First-principles data

1. gaseous ReF3, name: rhenium trifluoride: ωB97M-V//ωB97X-D3(BJ) Re 5d weight in the hole orbital created by vertical ionization 67 %, Re 6s weight in the hole orbital created by vertical ionization 31 %, root-mean-square orbital radius r<sub>rms</sub> of the electron removed by vertical ionization 1.4 Å
2. gaseous Re(O)H, name: hydridooxorhenium: ωB97M-V//ωB97X-D3(BJ) (remark: a ground state's spin is unsure) Re 5d weight in the hole orbital created by vertical ionization 60 %, Re 6s weight in the hole orbital created by vertical ionization 36 %, root-mean-square orbital radius r<sub>rms</sub> of the electron removed by vertical ionization 1.4 Å